Calculated properties

PaLa3Cs4S8 [R-3m] by r²SCAN+rVV10 => electrons per atom (filled shells, Cs 5p) 6.0, band centre from the Fermi level (filled shells, Cs 5p) -10.45 eV, electrons per atom (filled shells, La 5d) 1.8, electrons per atom (filled shells, La 4f) 0.2, band centre from the Fermi level (filled shells, La 4f) -3.45 eV, electrons per atom (filled shells, Pa 6d) 2.3